Simulation summary

| Compound | Symmetry | Method | Result |
|---|---|---|---|
| K2(H6TeO6)(NO3)2·2H2O | P21/c, No. 14 | r²SCAN | shortest H–O distance 0.97 Å; shortest N–O distance 1.24 Å; shortest Te–O distance 1.92 Å; shortest K–O distance 2.65 Å |
| La4RhPSe2 | P2/m | r²SCAN+rVV10 | shortest La–Rh distance 2.86 Å; shortest La–P distance 2.95 Å; shortest La–Se distance 3.07 Å |
| YMnAl | Imma | r²SCAN | shortest Mn–Mn distance 2.73 Å; shortest Mn–Al distance 2.77 Å; shortest Y–Al distance 3.23 Å |
| La2 Si1 Te1 | R-3m, No. 166 | r²SCAN+rVV10 | shortest La–Si distance 3.08 Å; shortest La–Te distance 3.31 Å |